DFT results

Q: What does GGA-PBEsol give for As1 Ca2 P5 in Cm, #8?
A: The volume is 20 Å³/atom.

Q: What does SevenNet-l3i5 (machine-learned potential) give for As on the O site (site 3 of 3) in Ge1 O8 Sn3 in Immm, #71 (substitution level 1/16)?
A: The substitution energy is 5.6 eV.

Task: estimate the GGA-PBEsol result for a neutral vacant Ga site (site 2 of 2) in Ga1 In1 N2 in P3m1, #156 (biaxial ε_∥ = +2.4%, (0001) plane in the ordered lattice's basis, cell size 32 atoms).
Answer: mean outward shift of the defect site's first shell of neighbours 0.293 Å and largest shift of a host atom 0.302 Å

Task: estimate the GGA-PBEsol result for C1 Ge1 Si10 Sn4 in Cm, #8.
Answer: density 4.005 g/cm³, mean distance to the nearest neighbour 2.301 Å, lattice constant a 13.55 Å, lattice constant b 7.943 Å, lattice constant c 7.883 Å and β of the conventional cell 124.8 °